DFT results

| crystal | symmetry | case | method | remark | result | measured |
|---|---|---|---|---|---|---|
| Co3Si | P63/mmc | - | r²SCAN | - | ρ$_{calc}$ 8.03 g/cm^3; E$_{hull}$ (compound itself excluded from the hull) 96 meV/atom; cohesive energy of the solid 4.86 eV per atom; DOS at E$_{F}$ 0.57 per eV per atom | - |
| orthorhombic La-Mn-Sn compound La$_{3}$Mn$_{4}$Sn$_{4}$ | Immm | u: 5.0, double counting: fixed, bands: pbesol, kelvin: 600 | PBEsol+DMFT at 600 K with U = 5 eV and a fixed double counting, paramagnetic | - | PM-state E$_{gap}$ (DMFT) 0.0 eV; largest long-lived local moment of the paramagnet along a single axis from dynamical mean-field theory 3.73 μ_B; largest instantaneous local magnetic moment along one axis from DMFT 3.84 μ_B | - |
| orthorhombic cesium samarium manganese selenide (CsSmMnSe$_{3}$) | Cmcm | - | r2SCAN+rVV10 | - | ΔE$_{f}$ -1.7 eV per atom | - |
| In24Sn5 | I4/m | - | r²SCAN | - | ρ$_{calc}$ 7.14 g/cm^3; cohesive energy of the solid 2.50 eV per atom; DOS at E$_{F}$ 0.46 per eV per atom | - |
| rhombohedral tin vanadium oxide (SnVO$_{2}$) | R$\bar{3}$m | - | r²SCAN | - | ρ$_{calc}$ 6.19 g/cm^3; E$_{hull}$ (compound itself excluded from the hull) 133 meV/atom; cohesive energy of the solid 5.29 eV per atom; DOS at E$_{F}$ 0.19 per eV per atom | - |
| trigonal SrAlIO$_{6}$(10$\bar{1}$1) surface | P312 | - | r²SCAN | may be polar | E$_{surf}$ 1.3 J/m² | - |
| tetragonal CaSiAs$_{2}$ | I$\bar{4}$2d | - | r²SCAN | - | atomic volume 24 A^3/atom | - |
| BaNi2F6 | P-31m | - | r2SCAN+U | - | theoretical band gap E$_{g}$ 5.1 eV | - |
| cubic indium bismuth antimonide (In$_{8}$Bi$_{7}$Sb) | F$\bar{4}$3m | - | r2SCAN+rVV10 | - | shear modulus μ 17.3 GPa; elastic modulus 45 GPa | - |
| trigonal HgPtTeO$_{6}$ | P$\bar{3}$1c | - | HSE | - | theoretical minimum direct band gap 2.39 eV | - |
| trigonal Fe-Ni compound FeNi$_{8}$ | P$\bar{3}$1m | - | r²SCAN | - | atomic volume 11 A^3/atom | - |
| reedmergnerite (NaSi$_{3}$BO$_{8}$) | - | - | r2SCAN+rVV10 | - | shear modulus μ 51 GPa; elastic modulus 126 GPa | - |
| YCrB4 | Pbam | - | r2SCAN+rVV10 | - | bulk modulus 206 GPa | - |
| rock-salt CaS | Fm$\bar{3}$m | - | r2SCAN+rVV10 | - | ΔE$_{f}$ -2.5 eV per atom | formation enthalpy -482 kJ/mol, or -2.5 eV/atom (cubic) |
| RbGaSn | P63/mmc | - | r2SCAN+rVV10 | - | ρ$_{calc}$ 4.40 g/cm^3; E$_{hull}$ (compound itself excluded from the hull) 23 meV/atom; cohesive energy of the solid 2.71 eV per atom | - |
| C | Fd-3m | (211) surface | r2SCAN+rVV10 | - | E$_{surf}$ 5.4 J/m² | C (diamond, Fd-3m): surface energy 5 J/m² (freshly cleaved, rounded value) |